Carbon replacing aluminum neighboring germanium replacing aluminum in alpha-Al$_2$O$_3$ in R$\bar{3}$c, no. 167 (charge -1, spin 1/2, about C3 symmetry, nucleus: Al with 6 O at 1.89 to 1.94 Å, 2.95 Å from the atom with the most spin) was studied in PBEsol on HSE06 geometries (remark: this charge is never the stable one; the isotropic part lacks core polarization), where its ²⁷Al Fermi contact coupling A$_{iso}$ equals -7.00 MHz and its axial part b of the aluminum-27 hyperfine interaction (A∥ = A$_{iso}$ + 2b) equals 1.24 MHz. Yttrium replacing aluminum neighboring interstitial nitrogen in wurtzite AlN in P6$_3$mc, no. 186 (charge 0, spin 1/2, about Cs symmetry, nucleus: Al with 4 N at 1.90 to 1.92 Å, 2.96 Å from the atom with the most spin) was studied in DD-PBE0 on HSE06 geometries (remark: the isotropic part lacks core polarization), where its ²⁷Al Fermi contact coupling A$_{iso}$ equals -2.48 MHz and its axial part b of the aluminum-27 hyperfine interaction (A∥ = A$_{iso}$ + 2b) equals 0.44 MHz.